Formula, System, Theory, Remark, ¹¹⁵In quadrupolar coupling constant C_Q [MHz], Quadrupolar asymmetry
InGaZnO4 with an amorphous structure, "In atom (bonded to 7 O; to 6 O without the defect; 3.08 Å from the defect) at interstitial H (charge -1; as a hydroxyl; nearest metals In at 2.4 Å, Zn at 2.5 Å, Ga at 2.6 Å, Zn at 2.9 Å and In at 3.0 Å)", DFT-r2SCAN, "such values missed their lab check, which had only other elements; a learned potential made the glass; the structure isn't a minimum in HSE06; it may ionize in a larger cell; metals trap two of the electrons, and in HSE06 such forms are almost never as stable as charge +1; the sign means little, as η is near 1", 298, 0.98